At the PBEsol level, rhombohedral B6 Mo1 V2 (R-3m) (remark: doubtful: the cell and its end members may not have kept one structure) shows an energy of mixing from VB2 and MoB2 in the P6/mmm structure of 3.395 meV/atom.